magnesium chromate [Cmcm, #63], Li_{Mg}; r2SCAN with HSE06 band edges (remark: further charges may be stable); emission linewidth at 300 K for electron capture by the 0 charge state: 0.51 eV
CdSiP2 [I-42d], As on Si's site; r2SCAN with HSE06 band edges; luminescence band width at 300 K for capture of a hole by the defect with charge 0: 0.26 eV
KBaYSi2O7 [P21/c, #14], Zr_{Y}; r2SCAN with HSE06 band edges; luminescence band width at 300 K for capture of a hole by the defect with charge 0: 0.78 eV
chalcopyrite CuAlS2 [I-42d], S vacancy; r2SCAN with HSE06 band edges; luminescence band width at 300 K for capture of a hole by the defect with charge -1: 0.32 eV